orthorhombic PbCsBr₃ in Pnma (uniaxial [001] strain of +0.8%) was studied in DFT (r2SCAN), where its distance from bromine to the furthest atom in its first coordination sphere equals 3.251 Å and its mean ε_trans equals -0.218 %.